Formula, Symmetry, Method, Result
hexagonal Cu₂HfAl, No. 194, r2SCAN, reflectance (450 nm) 49 %; reflectance (550 nm) 51 %; reflectance (633 nm) 51 %; reflectance (650 nm) 51 %
ScRh5, Cmmm, r2SCAN, interband ε2 (3 eV) 17; interband ε2 (5 eV) 7.9
hexagonal Pu₅Pt₃, No. 193, r2SCAN, unscreened plasma energy of free electrons 0.95 eV; least unscreened plasma energy over polarisations 0.73 eV; lowest plasmon 13.27 eV; plasmonic quality −ε1/ε2 at 633 nm 0.09; sunlight absorbed by an opaque piece 40 %; daylight through a 10 nm film 20 %
monoclinic La₈RhCu₂, No. 12, r2SCAN, "electrons per atom (filled shells, Cu 3d) 9.6; band centre from the Fermi level (filled shells, Cu 3d) -3.18 eV"
Ba3Bi2(PO4)4, C2/c, r2SCAN, bulk over shear modulus 2.24; longitudinal sound speed 4.18 km/s; transverse sound speed 2.21 km/s; mean sound speed 2.47 km/s; Debye temperature 300 K; minimum lattice thermal conductivity 0.79 W/(m K)
monoclinic Cu₄Zn, No. 12, r2SCAN, plasma frequency 8.83 eV; rms Fermi velocity 11.2 ×10⁵ m/s; resistivity times mean free path 7.26 ×10⁻¹⁶ Ω m²; lowest plasma frequency 8.59 eV; highest plasma frequency 9.12 eV; resistivity times mean free path along best axis 6.92 ×10⁻¹⁶ Ω m²
rhombohedral Sc₄PtZnGa₂, No. 166, r2SCAN, interband ε2 (3 eV) 13; interband ε2 (5 eV) 10
orthorhombic Ba₅Ga₂Se₈, No. 64, HSE06, calculated least direct gap 2.86 eV; calculated band gap with spin-orbit coupling 2.75 eV
rhombohedral Ba₈Bi₁₀O₂₇, No. 148, r2SCAN, volume 16.7 Å³/atom
trigonal MoMn₈Ru₃, No. 156, r2SCAN, calculated band gap 0.00 eV
orthorhombic Pd₃Ag₂Ga, No. 65, r2SCAN, "electrons per atom (filled shells, Ga 4p) 2.1; band centre from the Fermi level (filled shells, Ga 4p) -4.06 eV"
Sc6IrAs2, P-62m, r2SCAN, interband ε2 (0.5 eV) 48; interband ε2 (0.75 eV) 33; interband ε2 (1 eV) 23; interband ε2 (1.25 eV) 26; interband ε2 (1.5 eV) 26; interband ε2 (2 eV) 12
Nb2Pd9Zn, P4/mmm, r2SCAN, shear modulus 84.3 GPa; Young's modulus 221 GPa; Poisson ratio 0.31; density 11.1 g/cm³; hydrostatic bulk modulus 195 GPa; universal anisotropy index 0.39
tetragonal ZrNb₂Mn₃, No. 123, r2SCAN, plasma frequency 4.54 eV; rms Fermi velocity 3.90 ×10⁵ m/s; resistivity times mean free path 9.94 ×10⁻¹⁶ Ω m²; lowest plasma frequency 2.39 eV; highest plasma frequency 5.30 eV; resistivity times mean free path along best axis 7.39 ×10⁻¹⁶ Ω m²
orthorhombic Sr₃Pd₂Au₂Ge₄, No. 71, r2SCAN, interband ε2 (3 eV) 7.6; interband ε2 (5 eV) 7.0
cubic LiZrCoSn, No. 216, r2SCAN, distance to the next valence band 0.00 eV